Computed values

Q: What does HSE12s give for Hf2Ni (I4/mcm)?
A: The lowest q = 0 optical phonon frequency ν_opt (minus sign if imaginary) is 95.98 cm-1.

Q: What does PBEsol give for triclinic K3ZnF6 (P-1) ((001)-plane biaxial strain: -1.5%)?
A: The atomic volume is 16 Å3/atom.

Q: What does MACE-MPA-0 (machine-learned potential) give for trigonal AcCuTeO6 (P312) (sheared by +2.4% between the [11-20] and [0001] axes)?
A: The strain energy per atom is 1.217 meV atom⁻¹ and the shear stress is 1.147 GPa.

Q: What does r2SCAN give for Al3BP3Sb (P3m1) (remark: without LO-TO splitting)?
A: The highest phonon wavenumber at q = 0 (without LO–TO splitting) is 567 cm-1.

Q: What does HSE06 give for monoclinic Rb3NaAuICl2 (Pm) (sheared by +2.25% between the [100] and [010] axes) (remark: without LO-TO splitting)?
A: The highest phonon wavenumber at q = 0 (without LO–TO splitting) is 142 cm-1.

Task: estimate the HSE06 result for orthorhombic ordered Ti0.25Hf0.75B (Pmm2).
Answer: lowest q = 0 optical phonon frequency ν_opt (minus sign if imaginary) 124.6 cm-1

Task: estimate the r2SCAN+SOC result for rhombohedral NaDyS2 (R-3m) ((11-20)-plane biaxial strain: -1%).
Answer: magnetic moment 1.2 μB per atom

Q: What does r2SCAN+SOC give for tetragonal HfTiNbSn (P4mm)?
A: The atomic volume is 19 Å3/atom.